[r2SCAN+rVV10] monoclinic copper uranium bromide (Cu2UBr6) (space group #15): size of the spin moment per uranium atom with spin-orbit interaction included = 1.87 Bohr magnetons
[r2SCAN+U] monoclinic rubidium silver plutonium chloride (RbAgPuCl5) (space group #15): size of the spin moment per plutonium atom with spin-orbit interaction included = 4.57 Bohr magnetons, total spin magnetization with SOC = 4.86 μB per formula unit
[r2SCAN+U+rVV10] orthorhombic VOI2 (space group #71): size of the spin moment per vanadium atom with spin-orbit interaction included = 1.07 Bohr magnetons, size of the spin moment per oxygen atom with spin-orbit interaction included = 0.18 Bohr magnetons
[DFT-r2SCAN] K4Eu2UGe4O16 (space group P-1): size of the spin moment per europium atom with spin-orbit interaction included = 5.89 Bohr magnetons, total spin magnetization with SOC = 11.94 μB per formula unit